Task: estimate the RPBE result for As on Ge's site next to B on Ge's site in diamond-cubic Ge (Fd-3m) (at the measured lattice, charge 0, C3v symmetry).
Answer: B–Ge separation averaged over 3 neighbours of the defect's boron atom (64-site supercell, single-k-point sampling) 2.145 Å

Q: What does HSE06 ΔSCF on r²SCAN geometries give for a Si–Ta defect pair (Si_Zr–Ta_Zr) in baddeleyite (zirconia) (charge +1, atom: Ta with 7 O at 1.95 to 2.24 Å, part of the defect) (remark: such values missed their lab check, which had only other elements; the frozen core may make Ta's shifts 10 to 20% too large)?
A: The Ta 4f binding energy minus that of tantalum substituting for zirconium in charge state +1 is -0.39 eV.

Task: estimate the PBEsol result for the band of the O-H stretch of OH bonded to two Al (the lower in wavenumber of 2 such; one mode per cell) at the reacting site before the step Ru(chd)(CO)3 → Ru(chd)(CO)2* + CO (chd = 1,3-cyclohexadiene) on hydroxyl-covered (0001) face of alpha-Al2O3 with 15.3 bridged OH groups/nm² (cell area 1.4 nm²).
Answer: bond length averaged over the stretching bonds 0.973 Å

Q: What does DD-PBE0 on r²SCAN geometries give for an extra Ni atom in amorphous GeS2 (charge +1, Fermi level at mid-gap, mean over cells' lowest sites) (remark: not checked against measurements; a learned potential made the glass; the guest binds to a flaw of the glass in some cells)?
A: The solution energy (atomic Ni reference) is -3.38 eV.

Task: estimate the PBEsol result for hafnium-doped wurtzite Al0.75Sc0.25N (6.25% of the cation sites) with 2.08% compensating cation vacancies ((0001) film, biaxial strain ε = -1%, one Al32Sc12Hf3N48 quasirandom cell, lowest-lying unconstrained +P to −P path found, 48 f.u.) (remark: not checked against measurements).
Answer: ferroelectric switching energy barrier 60.9 meV per formula unit

Q: What does DD-PBE0 on HSE06 geometries give for a La–Zr defect pair (La_Hf–Zr_Hf) in monoclinic hafnium oxide (P21/c, No. 14) (charge 0, spin 1/2, about C1 symmetry, nucleus: O with 1 O at 2.09 Å and 4 Hf at 2.19 to 2.46 Å, 2.09 Å from the atom with the most spin)?
A: The isotropic hyperfine parameter a for ¹⁷O is -72.6 MHz, the uniaxial hyperfine constant b of the oxygen-17 nucleus (A∥ = a + 2b) is -72.8 MHz, the ¹⁷O nuclear quadrupole coupling e²Qq/h is -7.03 MHz and the Voronoi atomic spin population ρ is 0.447 electrons.

Task: estimate the HISS result for an O vacancy close to the o-HfO2(100)/a-SiO2 heterointerface (depth 3.0 Å in o-HfO2 (from interface 1), 4-fold Hf-coordinated site) (remark: one site in one model; a metastable level in HSE06; the same calculation in HSE06 missed its lab check).
Answer: defect charge transition energy (0/-1) above the valence band edge of orthorhombic HfO2 6.24 eV and defect charge transition energy (-1/-2) above the valence band edge of orthorhombic HfO2 6.12 eV

Q: What does r²SCAN ΔSCF on r²SCAN+rVV10 geometries give for an O atom (in C12H10Co2O6; bonded to C; 4.1 Å above the adsorbate-free surface's top heavy atom) of reacted dicobalt hexacarbonyl tert-butylacetylene (rearranged) on bare AlN(10-10) (coverage 0.59 per nm²) (remark: not checked against measurements; other products may be lower)?
A: The initial-state part of the O 1s shift (relative to O bonded to C in gaseous CCTBA) is 0.38 eV.

Q: What does harmonic transition-state theory on optB88-vdW//rev-vdW-DF2 give for *AlHF2 → *AlHF + *F over Pt(111) (remark: the same calculation in rev-vdW-DF2 missed its lab check on barriers; no saddle was found on the path)?
A: The 200 °C forward rate constant, log10(k/s⁻¹) is -0.3, the 300 °C forward rate constant, log10(k/s⁻¹) is 2.2, the 400 °C forward rate constant, log10(k/s⁻¹) is 3.9, the log10 of the reverse reaction rate per site in s⁻¹ at unit coverages and 300 °C is 13.1 and the log10 of the reactive sticking coefficient at 300 °C is -5.5.

Task: estimate the rev-vdW-DF2 result for atomic S on the Rh(100) surface (1.7 S atoms/nm², most stable site) (remark: this method missed its lab check on pure metals).
Answer: binding energy of S on the surface with respect to gaseous H2S − H2 (negative when exothermic) -2.94 eV

Q: What does r²SCAN + defect scattering theory give for an O–vacancy defect pair (O_i–V_Lu) in Al3Lu (Pm-3m, No. 221) (remark: not checked against measurements)?
A: The dρ_0/dc (c → 0) is 24.1 μΩ cm per at.%.

Task: estimate the r2SCAN result for an O atom (bonded to 2 Ga and 2 Zn; 3.00 Å from the defect) at an O vacancy with one H 2.2 Å away (charge -1; as H on metal; the missing O was bonded to 1 Ga and 3 Zn; the metals nearest to the vacant site are Ga at 1.5 Å, Zn at 1.7 Å, Zn at 1.8 Å, Zn at 2.0 Å and Ga at 3.3 Å) in amorphous gallium zinc oxide with an atomic Ga:Zn ratio of 1:1 (remark: such values missed their lab check; a learned potential made the glass; metals trap two of the electrons).
Answer: nuclear quadrupole coupling constant C_Q of ¹⁷O -2.77 MHz and asymmetry parameter of the nuclear quadrupole interaction 0.49